DFT results

At the DD-r²SCAN level, Ca on Hf's site next to a vacancy of O in monoclinic HfO2 (P21/c) (on the O site with 3 Hf neighbours at a mean 2.08 Å, net spin 0 μB at charge +2 and 1 μB at charge +1, in a metastable form at charge +1) (remark: one charge is never the lowest (negative U); such barriers missed their lab check, and real ones can be far lower) shows a Marcus capture barrier (electron capture at charge +2) of 0.24 eV.
According to DD-r²SCAN, the point defect N_i in carbon (Fd-3m) (total spin moment of 0 μB in the +1 charge state and 1 μB in the 0 charge state) (remark: such barriers missed their lab check, and real ones can be far lower) has a Marcus capture barrier (hole capture at charge 0) of 0.76 eV.
At the HISS level, the (V_Ga + Mg_Ga) complex in monoclinic gallium oxide (at Ga sites with 4 O neighbors (average 1.84 Å) and 4 O neighbors (average 1.84 Å), spin moment 2 μB in the +2 charge state and 1 μB in the +1 charge state) (remark: the same atoms are lower as another defect; such barriers missed their lab check, and real ones can be far lower) shows a Marcus capture barrier (electron capture at charge +2) of 1.17 eV.
According to HISS, the point defect Tc_Zr in monoclinic zirconia (total spin moment of 2 μB in the +1 charge state and 3 μB in the 0 charge state) (remark: the host also self-traps holes; such barriers missed their lab check, and real ones can be far lower) has a Marcus capture barrier (hole capture at charge 0) of 0.05 eV.
According to HISS, Ru on In's site in bixbyite In2O3 (Ia-3) (on the In site with 6 O neighbours at a mean 2.18 Å, net spin 2 μB at charge +1 and 1 μB at charge 0) (remark: the carrier changes its orbital on the way; a real capture probably passes through an excited state; the host also self-traps holes; such barriers missed their lab check, and real ones can be far lower) has a Marcus capture barrier (hole capture at charge 0) of 1.09 eV.
At the HSE06 hybrid DFT level, the point defect Ga_Sn in rutile tin dioxide (total spin moment of 1 μB in the 0 charge state and 0 μB in the -1 charge state) (remark: the carrier changes its orbital on the way; from an extrapolated curve; such barriers missed their lab check, and real ones can be far lower) shows a Marcus capture barrier (electron capture at charge 0) of 0.21 eV, a classical capture barrier from the configuration-coordinate curves (hole capture at charge -1) of 0.04 eV and a Marcus capture barrier (hole capture at charge -1) of 0.05 eV.
At the r2SCAN meta-GGA level, the point defect Ni_Ga in gallium antimonide-I (total spin moment of 2 μB in the -1 charge state and 1 μB in the -2 charge state) (remark: one charge would lose its carrier to a band; such barriers missed their lab check, and real ones can be far lower) shows a Marcus capture barrier (electron capture at charge -1) of 0.13 eV and a Marcus capture barrier (hole capture at charge -2) of 0.61 eV.
According to r2SCAN meta-GGA, the point defect N_O in A-type lanthanum oxide (net magnetization 1 μB (q = +6), 0 μB (q = +5), metastable geometry for q = +5) (remark: it has rearranged away from the named sites; one charge is never the lowest (negative U); an unsure charge correction; one charge would lose its carrier to a band; one vibration describes it poorly; from an extrapolated curve; such barriers missed their lab check, and real ones can be far lower) has a Marcus capture barrier (electron capture at charge +6) of 0.92 eV.
At the DD-r²SCAN level, Ge on Cd's site in zinc-blende CdTe (F-43m) (net spin 0 μB at charge +2 and 1 μB at charge +1) (remark: such barriers missed their lab check, and real ones can be far lower) shows a Marcus capture barrier (electron capture at charge +2) of 0.43 eV, a classical capture barrier from the configuration-coordinate curves (hole capture at charge +1) of 0.04 eV and a Marcus capture barrier (hole capture at charge +1) of 0.03 eV.
According to r2SCAN meta-GGA, the point defect H_i in cubic yttrium oxide (total spin moment of 0 μB in the +1 charge state and 1 μB in the 0 charge state) (remark: one charge is never the lowest (negative U); the host also self-traps holes; from an extrapolated curve; such barriers missed their lab check, and real ones can be far lower) has a Marcus capture barrier (hole capture at charge 0) of 1.96 eV.
According to DD-r²SCAN, the point defect Ag_Si in 3C-silicon carbide (F-43m) (total spin moment of 2 μB in the -1 charge state and 1 μB in the -2 charge state) (remark: the spin is unsure; such barriers missed their lab check, and real ones can be far lower) has a Marcus capture barrier (electron capture at charge -1) of 0.01 eV.
According to DD-r²SCAN, the (H_i + Al_Zr) complex in ordered Hf0.5Zr0.5O2 (Pc) (net magnetization 1 μB (q = -1), 0 μB (q = -2), metastable geometry for q = -2) (remark: one charge is never the lowest (negative U); from an extrapolated curve; such barriers missed their lab check, and real ones can be far lower) has a Marcus capture barrier (electron capture at charge -1) of 0.09 eV.
According to r2SCAN meta-GGA, Ge on Si's site next to interstitial F in diamond cubic Si (Fd-3m) (net spin 1 μB at charge 0 and 0 μB at charge -1, in a metastable form at charge -1) (remark: one charge is never the lowest (negative U); it has rearranged away from the named sites; the pair isn't bound at some charges; one charge would lose its carrier to a band; from an extrapolated curve; such barriers missed their lab check, and real ones can be far lower) has a Marcus capture barrier (electron capture at charge 0) of 0.13 eV and a Marcus capture barrier (hole capture at charge -1) of 1.68 eV.
At the DD-r²SCAN level, the point defect V_Be in α-beryllium oxide (total spin moment of 2 μB in the 0 charge state and 1 μB in the -1 charge state) (remark: such barriers missed their lab check, and real ones can be far lower) shows a Marcus capture barrier (hole capture at charge -1) of 0.41 eV.
At the r2SCAN meta-GGA level, O on N's site in wurtzite AlN (P63mc) (net spin 1 μB at charge 0 and 0 μB at charge -1) (remark: one charge is never the lowest (negative U); one vibration describes it poorly; from an extrapolated curve; such barriers missed their lab check, and real ones can be far lower) shows a Marcus capture barrier (electron capture at charge 0) of 0.18 eV and a Marcus capture barrier (hole capture at charge -1) of 1.76 eV.
At the HSE06 hybrid DFT level, the point defect P_Si in disilicon dinitride oxide (Cmc21) (total spin moment of 0 μB in the -1 charge state and 1 μB in the -2 charge state) (remark: it has rearranged away from the named sites; one charge is never the lowest (negative U); from an extrapolated curve; such barriers missed their lab check, and real ones can be far lower) shows a Marcus capture barrier (electron capture at charge -1) of 0.43 eV.
At the HSE06 hybrid DFT level, a vacancy of N next to interstitial H in β-Si3N4 (P63/m) (on the N site with 3 Si neighbours at a mean 1.74 Å, net spin 0 μB at charge 0 and 1 μB at charge -1, in a metastable form at charge 0) (remark: one charge is never the lowest (negative U); one vibration describes it poorly; such barriers missed their lab check, and real ones can be far lower) shows a Marcus capture barrier (electron capture at charge 0) of 0.03 eV and a Marcus capture barrier (hole capture at charge -1) of 1.04 eV.